Calculated properties

rev-vdW-DF2 predicts that the band of the rock of CH3 bonded to N (mixed with the antisymmetric deformation of CH3 bonded to N; the highest in wavenumber of 3 such; 3 modes per cell) at the reacting site after the step Zn-O-H* + Hf(NMe2)4 → Zn-O-Hf(NMe2)3* + HNMe2 (earlier: ZnMe2 binds at O-H and loses Me as CH4, then H2O replaces the grafted group's Me with OH, releasing CH4) on SiO$_2$(101) (α-cristobalite, 4.9 single silanols/nm²) (1.6 nm² supercell) (remark: such values missed their lab check in r2SCAN+rVV10; the product may have lower forms) has an ω$_{harm}$ (intensity-weighted mean) of 1237 cm^-1.
r2SCAN+rVV10 predicts that the band of the Si-N stretch of NH2 bonded to Si (mixed with the motion of the slab's own bonds; 2 modes per cell) at the reacting site after the step N-H* + Ru(EtCp)(dmpd) → N-Ru(EtCp)* + Hdmpd (dmpd = 2,4-dimethylpentadienyl) on (0001)-oriented β-Si$_3$N$_4$ with 6.0 NH$_2$ and 6.0 NH surface species per nm² (1.5 nm² supercell) (remark: such values missed their lab check in r2SCAN+rVV10; the product may have lower forms) has an ω$_{harm}$ (intensity-weighted mean) of 858 cm^-1 and a harmonic vibrational frequency upon H-to-D isotopic substitution of 812 cm^-1.